DFT results

| Formula | Symmetry | Case | Theory | Result |
|---|---|---|---|---|
| ordered Ge0.5Si0.5O2 | P2/c | - | PBE | unit cell dimension a 4.258 Å; length of lattice vector b 5.256 Å; unit cell dimension c 4.688 Å; ρ_calc 5.215 g/cm^3; nearest-neighbor distance averaged over all atoms 1.809 Å; conventional unit cell angle β 91.30 ° |
| ordered Sn0.5Si0.5O2 | - | (010) film, ~9 Å thick ({100} of the parent tetragonal lattice) | PBEsol | unit cell dimension a 5.274 Å; length of lattice vector b 5.286 Å; nearest-neighbor distance averaged over all atoms 1.787 Å; thickness excluding van der Waals radii 8.745 Å |
| MgBeZn4Se6 | P3m1 | Sb_Zn center (site 1 of 4), 1 in every 12 substituted | PBEsol | unit cell dimension a 3.960 Å; unit cell dimension c 19.91 Å; doped-site bond distance d_avg, averaged over the 4 nearest neighbours 2.816 Å; change in cell volume per atom 2.003 % |
| ZnCdIn4O8 | F-43m | - | PBEsol | unit cell dimension a 9.078 Å |